According to ωB97M-V/SMD//B3LYP-D4 with no outer waters, aqueous [Au(NH3)(H2O)3]³⁺ (square planar, singlet) has a Wiberg index of the gold–ammine bond of 0.56, an Au–O$_w$ Wiberg bond index (min) of 0.32 and a greatest Au–O$_w$ Wiberg index among the water ligands of 0.40.